[PBE0-D3(BJ)/SMD//B3LYP-D4] HF₂⁻ attack on the Ge-Ge bond of Ge(OGeH₃)(GeH₃)₂-GeH₃ in aqueous solution (cluster model of native-oxide-covered germanium), explicit solvation by 3 extra waters, 1 molar etchant, direct channel, not via an adduct (remark: this method missed its lab check; the change with temperature is unreliable; ωB97M-V's barriers for Ge and SiGe are far above those from measured etch rates): log10 of the pseudo-first-order Eyring rate constant per bond in s⁻¹ at 80 °C and 1 mol/L etchant = -7.6
[r2SCAN-D4/SMD//B3LYP-D4] the aqueous cleavage of the Ge-O bond of Ge(OH)3-OSiH3 (a cluster model of SiGe's oxide) by H3PO4, 1 further explicit water, etchant at 1 mol/L, associative path (remark: this method missed its lab check; the change with temperature is unreliable): log10 of the pseudo-first-order Eyring rate constant per bond in s⁻¹ at 80 °C and 1 mol/L etchant = 6.1, log10 of the pseudo-first-order Eyring rate constant per bond in s⁻¹ at 160 °C and 1 mol/L etchant = 5.5
[PBE0-D3(BJ)/SMD//B3LYP-D4] hydrolytic cleavage of the cadmium–selenium bond of the CdSe model compound Cd(OH)(H₂O)₂-SeH by H₃O⁺ in aqueous acid, 3 extra explicit H2O, [etchant] = 1 M, hydrolysis pathway (remark: this method missed its lab check; the change with temperature is unreliable; a structure keeps a stray imaginary mode; the metal has fewer neighbors than in many solids, so may react far more easily than its film; the metal may hold too few waters; ωB97M-V's barriers on metals are below measured ones): log10 of the pseudo-first-order Eyring rate constant per bond in s⁻¹ at 80 °C and 1 mol/L etchant = 5.2, log10 of the pseudo-first-order Eyring rate constant per bond in s⁻¹ at 160 °C and 1 mol/L etchant = 6.7
[ωB97M-V/C-PCM//B3LYP-D4] aqueous Si-Si bond oxidation by H₂O₂ with added HF in the SiH(SiH₃)F-SiH₃ cluster used to model silicon, 3 additional explicit water molecules, 1 M preassociated etchant, stepwise oxidation (remark: this method missed its lab check; the change with temperature is unreliable): log10 of the per-bond transition state theory rate in s⁻¹ at 80 °C with 1 M preformed etchant complex = -2.1
[PBE0-D3(BJ)/SMD//B3LYP-D4] OH⁻-mediated Hf–O bond cleavage in the HfF₃-OSi(OH)₃ cluster model of hafnium silicate in aqueous solution, 3 extra explicit H2O, [etchant] = 1 M, hydrolysis pathway (remark: this method missed its lab check; the change with temperature is unreliable; the metal has fewer neighbors than in many solids, so may react far more easily than its film; the metal may hold too few waters; ωB97M-V's barriers on metals are below measured ones; forms with a further bridge, which can be much lower, were left out): log10 of the pseudo-first-order Eyring rate constant per bond in s⁻¹ at 80 °C and 1 mol/L etchant = 6.2
[LC-ωPBE-D3(BJ)/SMD//B3LYP-D4] aqueous-phase Si–C scission by H₃PO₄ in the Si(OH)₂F-CH₂SiH₃ cluster model of SiC or SiCO, microsolvated by 3 extra waters, 1 mol/L etchant, associative route (remark: this method missed its lab check; the change with temperature is unreliable): log10 of the pseudo-first-order Eyring rate constant per bond in s⁻¹ at 80 °C and 1 mol/L etchant = -12.4, log10 of the pseudo-first-order Eyring rate constant per bond in s⁻¹ at 160 °C and 1 mol/L etchant = -9.9
[LC-ωPBE-D3(BJ)/SMD//B3LYP-D4] Si–O bond cleavage in Si(OSiH₃)F₂-OSiH₃ (a cluster model of SiO₂) by OH⁻ in aqueous solution, microsolvated by 2 extra waters, 1 mol/L etchant, associative route (remark: this method missed its lab check; the change with temperature is unreliable): log10 of the pseudo-first-order Eyring rate constant per bond in s⁻¹ at 80 °C and 1 mol/L etchant = 3.5
[r2SCAN-D4/SMD//B3LYP-D4] aqueous Ge–H bond cleavage in GeH₃-H by H2O with the assistance of H₃PO₄, explicit solvation by 3 extra waters, 1 molar etchant, direct channel, not via an adduct (remark: this method missed its lab check; the change with temperature is unreliable; ωB97M-V's barriers for Ge and SiGe are far above those from measured etch rates): log10 of the pseudo-first-order Eyring rate constant per bond in s⁻¹ at 80 °C and 1 mol/L etchant = -10.4, log10 of the pseudo-first-order Eyring rate constant per bond in s⁻¹ at 160 °C and 1 mol/L etchant = -7.4
[LC-ωPBE-D3(BJ)/SMD//B3LYP-D4] aqueous H₂O₂ oxidation of the Si–H bond in the SiGe model cluster Si(GeH₃)(SiH₃)₂–H, multistep oxidation in 1 M etchant with 3 extra explicit solvent waters (remark: this method missed its lab check; the change with temperature is unreliable): log10 of the pseudo-first-order Eyring rate constant per bond in s⁻¹ at 80 °C and 1 mol/L etchant = -13.2
[LC-ωPBE-D3(BJ)/SMD//B3LYP-D4] Si–C bond cleavage by aqueous OH⁻ in the low-k organosilicate cluster model Si(OH)₃-CH₃, A-type (associative) path, +1 explicit H2O, 1 M etchant (remark: this method missed its lab check; the change with temperature is unreliable; B3LYP-D4 and ωB97M-V disagree, so the saddle may be misplaced; with so few waters the barrier may be far off): log10 of the pseudo-first-order Eyring rate constant per bond in s⁻¹ at 80 °C and 1 mol/L etchant = -4.9
[ωB97M-V/C-PCM//B3LYP-D4] Si-N cleavage reaction in silicon nitride wet etching by aqueous HF₂⁻ (model cluster Si(OH)₃-NHSiH₃), microsolvated by 2 extra waters, 1 mol/L etchant, associative route (remark: this method missed its lab check; the change with temperature is unreliable; ωB97M-V's Si-N barriers are far below those from measured etch rates): log10 of the pseudo-first-order Eyring rate constant per bond in s⁻¹ at 80 °C and 1 mol/L etchant = 2.4
[r2SCAN-D4/SMD//B3LYP-D4] the aqueous cleavage of the Ge-N bond of GeF3-NHGe(OH)3 (a cluster model of the oxidised surface of a nitride of Ge) by OH⁻, 3 further explicit waters, etchant at 1 mol/L, associative path (remark: this method missed its lab check; the change with temperature is unreliable): log10 of the pseudo-first-order Eyring rate constant per bond in s⁻¹ at 80 °C and 1 mol/L etchant = 8.7